Crystal, System, Functional, Remark, Result
bare Cu(111) surface, "ordered monolayer of the phosphonic acid C12H24F3O3P (R-PO(OH)2 → RPO3H* + ½ H2, R = 12,12,12-trifluorododecyl), 4.55 molecules per square nanometre, with 1 in the computational cell", rev-vdW-DF2, not checked against measurements, energy of reaction per attached molecule starting from the unfunctionalised substrate and the gas (negative if downhill) -2.27 eV; reaction energy per unit area relative to the uncoated surface and gas-phase molecules (negative = favorable) -10.3 eV/nm²; substrate work function before coating 5.08 eV
clean (001) surface of monoclinic HfO2, "ordered monolayer of the thiol C8H18S (R-SH → RS* + H*, R = octyl, H* on a surface anion), 2.53 molecules per square nanometre, with 2 in the computational cell", rev-vdW-DF2, not checked against measurements; includes a rearrangement of the surface, energy of reaction per attached molecule starting from the unfunctionalised substrate and the gas (negative if downhill) -2.14 eV; reaction energy per unit area relative to the uncoated surface and gas-phase molecules (negative = favorable) -5.4 eV/nm²
anatase-type TiO2 with a clean exposed (101) plane, "ordered monolayer of the phosphonic acid C11H25O4P (R-PO(OH)2 → RPO3H* + H*, R = 11-hydroxyundecyl, H* on a surface anion), 3.45 molecules per square nanometre, with 2 in the computational cell", optB88-vdW on rev-vdW-DF2 geometries, not checked against measurements, energy of reaction per attached molecule starting from the unfunctionalised substrate and the gas (negative if downhill) -3.60 eV